Q: What does DFT-HSE06 give for the As_Si–V_Si complex in 4H-SiC (4H polytype, charge -2, spin 1/2, on the quasi-cubic site of Si and the quasi-cubic site of Si, about C1 symmetry, nucleus: C with 4 Si at 1.87 to 1.91 Å, 2.92 Å from the atom with the most spin)?
A: The ¹³C Fermi contact term a is 17.5 MHz, the dipolar part of the ¹³C hyperfine interaction, (A∥ − A_iso)/2 is 3.48 MHz, the net spin within the atom's Voronoi cell is 0.032 electrons, the net s-electron spin within the atom's projector augmented-wave sphere is 0.003 electrons and the net p-electron spin within the atom's projector augmented-wave sphere is 0.017 electrons.